DFT results

We ran r2SCAN+rVV10 shifted to the HSE06 gap on monoclinic OsHg₂Cl₈ (#12) and found that its refractive index at 589 nm (along b) is 1.99, its refractive index at 589 nm (at 29° from a) is 2.35 and its refractive index at 589 nm (at 55° from c) is 2.45. When orthorhombic NiNbGe (#62) is calculated with r2SCAN meta-GGA, the mean Bader charge (Nb) is 1.12 e, the mean Bader charge (Ni) is -0.43 e and the mean Bader charge (Ge) is -0.69 e.